crystal; case; method; remark; activation energy from the adsorbed reactant [eV]
reaction Ru(chd)(CO)3* → Ru(CO)3* + chd* on Ru(0001) precovered with 5.0 O per nm²; 1.59 nm² cell, chd: 1,3-cyclohexadiene; RPBE//rev-vdW-DF2; "the path may rise further; only an estimate, as no saddle converged"; 2.31